When the aqueous cleavage of the B-O bond of B(OH)2-OSi(OH)3 (a cluster model of borosilicate glass) by H2F3⁻ (3 further explicit waters, etchant at 1 mol/L, associative path) is calculated with ωB97M-V/SMD//B3LYP-D4 (remark: this method missed its lab check), the Eel(reactant complex) − Eel(separated reactants) is -61.6 kJ mol⁻¹, the electronic energy of the first transition state (B–F bond formation with hydrogen transfer) with respect to the isolated reactants is -38.2 kJ mol⁻¹, the ΔE_elec of the first intermediate (adduct) vs. separated reactants is -74.6 kJ mol⁻¹, the second-step (H transfer) transition-state electronic energy relative to the reactants at infinite separation is -55.7 kJ mol⁻¹, the electronic energy of the second intermediate (adduct) relative to the isolated reactants is -59.4 kJ mol⁻¹ and the TS3 electronic energy (B-O bond breaks, vs. free reactants) is -55.2 kJ mol⁻¹.

We ran ωB97M(2)//PBE0-D3(BJ) on the gas-phase reaction W(OtBu)6 + NH3 → W(NH2)(OtBu)5 + tBuOH (remark: not checked against measurements) and found that its enthalpy of reaction at 298 K is 46.2 kJ mol⁻¹.